Simulation summary

| Compound | Space group | Functional | Remark | Electron effective mass [mₑ] |
|---|---|---|---|---|
| SnTiO3 | P21/m | r²SCAN+rVV10 | doubtful | 3.08 |
| RbScSe2 | R-3m | DFT-LDA | - | 0.56 |